Computed values

| formula | case | functional | H–Si separation at the saddle point for the bond that forms [Å] | S–Si separation at the saddle point for the bond that forms [Å] | d_TS(S–H) of the bond cleaved in the reaction [Å] | transition-state distance of the cleaved Si-Si bond [Å] | lower bound on ν_imag of the transition state [1/cm] |
|---|---|---|---|---|---|---|---|
| Si(100)-(2×1) surface with one NH2 and one H per dimer and all NH2 groups aligned on one side of the row | reaction BuSH → SBu* + H* (by S-H scission, opening one of the surface's Si-Si bonds; BuSH = butanethiol), 1.18 nm² supercell | r²SCAN+rVV10 | 2.18 | 2.42 | 1.40 | 3.21 | 452 |